| crystal | symmetry | functional | result |
|---|---|---|---|
| RbCuICl6 | C2, no. 5 | r2SCAN+rVV10 | unsigned on-site spin magnetic moment (Cu, w/ SOC) 0.55 μB |
| FePt4 | C2, no. 5 | DFT-r2SCAN | unsigned on-site spin magnetic moment (Fe, w/ SOC) 3.49 μB; unsigned on-site spin magnetic moment (Pt, w/ SOC) 0.34 μB; net spin moment with SOC 4.70 μB per formula unit |
| Li2SrUF8 | I-4, no. 82 | r2SCAN+U | unsigned on-site spin magnetic moment (U, w/ SOC) 1.59 μB; net spin moment with SOC 1.88 μB per formula unit |
| CaZnNp2O8 | Cmmm, no. 65 | DFT-r2SCAN | unsigned on-site spin magnetic moment (Np, w/ SOC) 0.86 μB |
| CuPt3O6 | Cmmm, no. 65 | DFT-r2SCAN | unsigned on-site spin magnetic moment (Cu, w/ SOC) 0.56 μB; net spin moment with SOC 0.80 μB per formula unit |
| Fe2Ni3Pt | C2/m, no. 12 | DFT-r2SCAN | unsigned on-site spin magnetic moment (Fe, w/ SOC) 3.14 μB; unsigned on-site spin magnetic moment (Ni, w/ SOC) 0.76 μB; unsigned on-site spin magnetic moment (Pt, w/ SOC) 0.36 μB; net spin moment with SOC 8.51 μB per formula unit |
| Sc3CoAu | Fmmm | DFT-r2SCAN | unsigned on-site spin magnetic moment (Co, w/ SOC) 0.55 μB |
| Bi2ScIrO8 | Cmmm, no. 65 | DFT-r2SCAN | unsigned on-site spin magnetic moment (Ir, w/ SOC) 0.47 μB; net spin moment with SOC 1.04 μB per formula unit |
| MgNiPt2 | P4/mmm, no. 123 | DFT-r2SCAN | unsigned on-site spin magnetic moment (Ni, w/ SOC) 0.84 μB |
| NiPt5 | C2/m | DFT-r2SCAN | unsigned on-site spin magnetic moment (Ni, w/ SOC) 1.19 μB; unsigned on-site spin magnetic moment (Pt, w/ SOC) 0.22 μB; net spin moment with SOC 2.22 μB per formula unit |
| NaInNpBr6 | P-31c, no. 163 | r2SCAN+rVV10 | unsigned on-site spin magnetic moment (Np, w/ SOC) 2.85 μB; net spin moment with SOC 2.88 μB per formula unit |
| UFeGa5 | P4/mmm, no. 123 | DFT-r2SCAN | unsigned on-site spin magnetic moment (U, w/ SOC) 2.07 μB; unsigned on-site spin magnetic moment (Fe, w/ SOC) 2.26 μB |
| Hf3CoNi2 | P4/mmm | DFT-r2SCAN | unsigned on-site spin magnetic moment (Co, w/ SOC) 1.47 μB; net spin moment with SOC 1.13 μB per formula unit |
| ZnTiSn(PO4)3 | R3c, no. 161 | r2SCAN+U | unsigned on-site spin magnetic moment (Ti, w/ SOC) 0.71 μB; net spin moment with SOC 1.00 μB per formula unit |
| MnPt6Ga | P4/mmm, no. 123 | DFT-r2SCAN | unsigned on-site spin magnetic moment (Mn, w/ SOC) 4.07 μB; net spin moment with SOC 4.54 μB per formula unit |
| Zn2VWO6 | P21/c, no. 14 | r2SCAN+U | unsigned on-site spin magnetic moment (V, w/ SOC) 1.54 μB; unsigned on-site spin magnetic moment (W, w/ SOC) 0.42 μB |
| CsCl-type ThBi | - | r2SCAN+rVV10 | unsigned on-site spin magnetic moment (Th, w/ SOC) 0.35 μB; net spin moment with SOC 0.69 μB per formula unit |
| UGeTe | I4/mmm | DFT-r2SCAN | unsigned on-site spin magnetic moment (U, w/ SOC) 2.00 μB |
| Li3Cr2PuS6 | C2/m, no. 12 | DFT-r2SCAN | unsigned on-site spin magnetic moment (Cr, w/ SOC) 2.88 μB; unsigned on-site spin magnetic moment (Pu, w/ SOC) 4.44 μB; net spin moment with SOC 10.85 μB per formula unit |
| CmAlH6 | R-3m | DFT-r2SCAN | magnitude of the Cm spin magnetic moment with spin-orbit coupling 6.18 μB |
| Cs2AgU2S6 | C2/m | r2SCAN+rVV10 | unsigned on-site spin magnetic moment (U, w/ SOC) 1.42 μB; net spin moment with SOC 2.78 μB per formula unit |
| TaNbVO6 | P-31c, no. 163 | r2SCAN+U | unsigned on-site spin magnetic moment (V, w/ SOC) 2.02 μB |
| HfTi2 | P6/mmm, no. 191 | DFT-r2SCAN | unsigned on-site spin magnetic moment (Ti, w/ SOC) 0.70 μB |
| Na3OsO5 | P3121, no. 152 | DFT-r2SCAN | unsigned on-site spin magnetic moment (Os, w/ SOC) 0.33 μB |
| RbBaPuO4 | I4mm | r2SCAN+U | unsigned on-site spin magnetic moment (Pu, w/ SOC) 2.51 μB |
| K2U2VSe6 | C2/m, no. 12 | r2SCAN+rVV10 | unsigned on-site spin magnetic moment (U, w/ SOC) 1.97 μB; unsigned on-site spin magnetic moment (V, w/ SOC) 2.38 μB; net spin moment with SOC 6.78 μB per formula unit |
| Na4Ce3NpS8 | R-3m | DFT-r2SCAN | unsigned on-site spin magnetic moment (Ce, w/ SOC) 1.00 μB; unsigned on-site spin magnetic moment (Np, w/ SOC) 3.48 μB; net spin moment with SOC 6.84 μB per formula unit |
| SrPtPuO6 | P-31c, no. 163 | DFT-r2SCAN | unsigned on-site spin magnetic moment (Pu, w/ SOC) 1.95 μB; net spin moment with SOC 1.90 μB per formula unit |
| Cs2TlGdF6 | Fm-3m, no. 225 | DFT-r2SCAN | unsigned on-site spin magnetic moment (Gd, w/ SOC) 6.80 μB; net spin moment with SOC 6.97 μB per formula unit |
| Ni4Pt3Zn | Pmma, no. 51 | DFT-r2SCAN | unsigned on-site spin magnetic moment (Ni, w/ SOC) 0.80 μB; unsigned on-site spin magnetic moment (Pt, w/ SOC) 0.28 μB; net spin moment with SOC 3.73 μB per formula unit |
| VSn2 | P6222 | DFT-r2SCAN | unsigned on-site spin magnetic moment (V, w/ SOC) 2.37 μB |
| RbTlCoBr4 | P21/m, no. 11 | r2SCAN+U+rVV10 | unsigned on-site spin magnetic moment (Co, w/ SOC) 2.58 μB |